Q: What does r2SCAN + Landauer transport give for the symmetrical Σ = 13 (431)[-111] tilt boundary in f.c.c. iridium (remark: this method missed its lab check; may not be converged)?
A: The RA is 0.644 fΩ m², the mean reflection coefficient for electrons is 56.4 % and the Landauer conductance divided by cross-sectional area is 0.8765 ×10¹⁵ S/m².

Q: What does r2SCAN+rVV10 give for the reaction EtSH → SEt* + H* (dissociative adsorption) on W(110) clean surface (surface supercell of 1.13 nm²)?
A: The q_Bader of the reacting S atom at the TS is -0.41 e and the q_Bader of the reacting H atom at the TS is -0.06 e.

Task: estimate the r2SCAN+rVV10 result for iPrOH adsorbed on Si(110), with one H on each top Si atom (adsorbed as the whole molecule, 0.80 per square nanometre) (remark: not checked against measurements).
Answer: adsorption energy E_ads (negative = exothermic) -0.30 eV

Q: What does HSE06 on r2SCAN geometries give for an O atom (bonded to 3 In and 1 Ga; 3.17 Å from the defect) at interstitial H (charge -1; as H on metal; nearest metals In at 1.7 Å, In at 2.1 Å, Zn at 2.5 Å, In at 3.2 Å and In at 3.4 Å) in amorphous mixed oxide of indium, gallium and zinc in the atomic proportions 2:1:1 (remark: such values missed their lab check; a learned potential made the glass; usually not the lowest form at this charge; includes a lasting rearrangement of the glass)?
A: The ¹⁷O quadrupole coupling constant (C_Q) is 3.16 MHz.

Q: What does ωB97X-D3(BJ) give for the gas-phase ligand exchange Ir(acac)(CO)2 + Al(CH3)2Cl → IrCl(CO)2 + Al(acac)(CH3)2 (acac: acetylacetonate)?
A: The distance between the newly bonded Ir and Cl atoms in the first product is 2.23 Å, the Ir–Cl Mayer bond order in the first product (new bond) is 0.98, the Hirshfeld partial charge on the Ir atom of the first product is 0.11 e, the new Al–O bond length in the second product is 1.85 Å, the MBO of the newly formed Al–O bond in product 2 is 1.34 and the Hirshfeld charge at the Al center of the second product is 0.50 e.

Task: estimate the harmonic transition-state theory on r2SCAN+rVV10//rev-vdW-DF2 result for the reaction Al(C2H5)2(EtCp)* → Al(C2H5)(EtCp)* + C2H5* on Al/Ni-terminated NiAl(110) (remark: the same calculation in rev-vdW-DF2 missed its lab check on barriers; a bond is so stretched that an adsorbate may be little more than its pieces; the path may not begin at the reactant's pose).
Answer: log₁₀ of the forward rate constant kf (s⁻¹) at 200 °C 7.9, log₁₀ of the forward rate constant kf (s⁻¹) at 300 °C 8.7 and log₁₀ of the forward rate constant kf (s⁻¹) at 400 °C 9.2

Task: estimate the DFT (r2SCAN) result for an extra Li atom in amorphous La2Si2O7 (charge +1, Fermi level at mid-gap, mean over cells' lowest sites) (remark: not checked against measurements; a learned potential made the glass; the glass settled further in some cells).
Answer: solution energy relative to bulk Li -2.46 eV and E_sol (ref. free Li atom) -4.03 eV

Task: estimate the hybrid DFT (HSE06) result for a substitutional C impurity at the B site in h-boron nitride (remark: the host's gap may be too narrow; this method missed its lab check).
Answer: (+1/0) level relative to the valence band maximum 3.51 eV, (+1/0) level's depth below the conduction band minimum 2.01 eV, (0/-1) level relative to the valence band maximum 5.39 eV and (0/-1) level's depth below the conduction band minimum 0.12 eV

Task: estimate the RPA@PBEsol//r2SCAN+rVV10 result for ZnEt2 adsorbed on bare α-Al2O3(0001) (coverage 0.73 per nm², intact) (remark: not checked against measurements; at best metastable, as a reacted form is lower in r2SCAN+rVV10).
Answer: adsorption energy E_ads (negative = exothermic) -1.79 eV

Task: estimate the r2SCAN + Boltzmann transport with a constant mean free path result for CaPdPb [P-62m, No. 189] (r2SCAN-relaxed structure) (remark: not checked against measurements).
Answer: transverse orbital magnetoresistance Δρ/ρ at Bλ = 100 T nm (averaged over three axes) 1.9 %, transverse orbital magnetoresistance Δρ/ρ at Bλ = 1000 T nm (averaged over three axes) 32 %, orbital magnetoresistance with field parallel to current (average of three axes, B times mean free path = 100 T nm) 0.89 % and orbital magnetoresistance with field parallel to current (average of three axes, B times mean free path = 1000 T nm) 11 %

Task: estimate the r2SCAN+rVV10 result for the reaction CF3C2H4SH → C3H4F3S* + H* (by C-H scission) on clean Ru(0001) surface (supercell area of 1.01 nm²).
Answer: Bader partial charge on the reacting Ru atom in the transition-state structure 0.06 e, Bader partial charge on the reacting C atom in the transition-state structure -0.22 e and Bader partial charge on the reacting H atom in the transition-state structure 0.00 e

Task: estimate the r2SCAN on r2SCAN+rVV10 geometries result for a surface O atom (bonded to H and Si, and to Hf of the adsorbate; level with the adsorbate-free surface's top heavy atom) beside the adsorbed product of the step O-Hf(NEtMe)3* + Me2NNH2 → O-Hf(NEtMe)2(NHNMe2)* + HNEtMe (earlier: Hf(NEtMe)4 binds at O-H and loses NEtMe as HNEtMe) on α-cristobalite SiO2(101) slab with single (Q3) silanols at a coverage of 4.9 nm⁻² (surface coverage 0.61 nm⁻²) (remark: the product may have lower forms).
Answer: O Bader charge (ground state) -1.51 e and Bader charge on core-ionised O, counting the hole's positive charge -0.94 e